Crystal  Symmetry  Case  Functional  Remark  Result  experiment
Ga2Te5 (digallium pentatelluride)  C2/m, monoclinic  free-standing 2D crystal, layer count 1  LDA  doubtful: it includes the strain energy of another functional's geometry  energy of formation -0.12 eV per atom  -
HfTa2MoC4  C2/m, monoclinic  -  PBEsol  -  bulk modulus 319 GPa  -
CdSnGe2O6(010)  C2/c, monoclinic  thickness t = 10.0 Å  LDA  -  ionization potential 5.68 eV  -
RuRhZnSn  F-43m  Ag substituting for Zn, 1 in 8  r2SCAN+D3(BJ)  -  density of states within about 0.4 eV of the Fermi level 0.380 states/eV per atom  -
rock-salt NbC  Fm-3m  Bi substituting for Nb, 1 in 16  r²SCAN  -  density of states within about 0.4 eV of the Fermi level 0.317 states/eV per atom  -
Hf2Zr3C2N3  Cm  neutral N interstitial, 30-atom cell, from the pure elements  r2SCAN+SOC  doubtful: it includes the strain energy of another functional's geometry  defect formation energy 2.20 eV  -
Pd6SnSb2  P-62m, hexagonal  -  HSE06  doubtful  density of states within about 0.4 eV of the Fermi level 0.324 states/eV per atom  -
Hf3Ti2Se8Te2  -  S replacing Se (SSe) (site 1 of 8) in a sheet, substitution level 1/16  PBEsol  -  substitution energy -0.36 eV  -
Sc8Se  P-62m, hexagonal  neutral Sc vacancy (VSc) (13-fold site), supercell size: 27 atoms, chemical potential limit: Se-rich  r²SCAN  -  defect formation energy 1.79 eV  -
Fe6Co(001)  I4/mmm, tetragonal  thickness t = 9.8 Å  PET-OMat-S (machine-learned potential)  -  surface energy 2.66 J/m²  -
Sc3Pt2Au  P4/mmm  Cu substituting for Pt, 1 in 8  HSE06  -  substitution energy 1.92 eV  -
Pt5Ni7  C2/m  -  HISS  -  theoretical band gap 0.00 eV  -
Hf6InN  R-3, rhombohedral  neutral He interstitial (He_i), supercell size: 32 atoms, reference: pure elements  optB86b-vdW  doubtful: it includes the strain energy of another functional's geometry  defect formation energy 2.83 eV  -
Ba4SrAu  P21/m  -  r²SCAN  -  volume 54.2 Å³ per atom  -
AuAl  Pnma, orthorhombic  -  rVV10  -  energy of formation -0.36 eV per atom  AuAl (β): formation enthalpy = -77.4 kJ/mol
W2Mo3S4Se6  Cm, monoclinic  free-standing 2D crystal, layer count 1  vdW-DF2  -  electron affinity 4.26 eV  -